DFT results

Calculations on MgNbCo2 [P4/mmm] with r2SCAN meta-GGA yield a ΔEf of 0.0 eV/atom. With r2SCAN meta-GGA, we obtain for SrY2Si3O10 [P-1] an electron effective mass mn* (density of states) of 0.51 mₑ, a NC (300 K) of 9e+18 cm^-3, an energy separation to the next conduction band of 0.44 eV, a hole effective mass mh* of 7.6 mₑ, a density of states effective mass of holes of 9.5 mₑ and a valence band effective density of states Nv at room temperature of 7.4e+20 cm^-3. Calculations on CrMn3 [P-4m2] with r2SCAN meta-GGA yield an avg. Bader charge (Cr) of 0.07 e and an avg. Bader charge (Mn) of -0.02 e. With r2SCAN meta-GGA, we obtain for CaRh2Cu4 [I4/mmm] a 3d-projected local density of states at the Fermi level per eV per calcium atom of 0.30, a 4d-projected local density of states at the Fermi level per eV per rhodium atom of 0.91 and a 3d-projected local density of states at the Fermi level per eV per copper atom of 0.15. With r2SCAN meta-GGA, we obtain for Ba3NF3 [P21/m] a modulus of rigidity of 20.6 GPa, a Young's modulus of elasticity of 54.0 GPa, a Poisson ratio of 0.31, a crystal density of 5.02 g/cm3, a hydrostatic bulk modulus of 46.4 GPa and a universal anisotropy index A^U of 0.44. Calculations on Ca2Pt2Bi3 [C2/m] with r2SCAN+rVV10 yield a 44 component of the elastic stiffness tensor in Voigt notation of 23.1 GPa, a 55 component of the elastic stiffness tensor in Voigt notation of 17.0 GPa, a 66 component of the elastic stiffness tensor in Voigt notation of 22.6 GPa, a 15 component of the elastic stiffness tensor in Voigt notation of -2.3 GPa, a 25 component of the elastic stiffness tensor in Voigt notation of -7.0 GPa and a 35 component of the elastic stiffness tensor in Voigt notation of 5.3 GPa. With r2SCAN meta-GGA, we obtain for BaAg3Au [I4mm] a ρλ figure of merit along the worst transport axis of 23.2 ×10⁻¹⁶ Ω m². Calculations on YTi2Ir2 [I4/mmm] with r2SCAN meta-GGA yield a 11 component of the elastic stiffness tensor in Voigt notation of 189 GPa, a 12 component of the elastic stiffness tensor in Voigt notation of 140 GPa, a 13 component of the elastic stiffness tensor in Voigt notation of 130 GPa, a 33 component of the elastic stiffness tensor in Voigt notation of 231 GPa, a 44 component of the elastic stiffness tensor in Voigt notation of 31.8 GPa and a 66 component of the elastic stiffness tensor in Voigt notation of 58.8 GPa.